Simulation summary

| formula | symmetry | functional | remark | energy relative to the composition-weighted average of TiO₂ and GeO₂ in their Fd-3m forms [meV per atom] |
|---|---|---|---|---|
| tetragonal Ti₃GeO₈ | P-4m2, No. 115 | PBEsol | doubtful: the cell and its end members may not have kept one structure | -28.79 |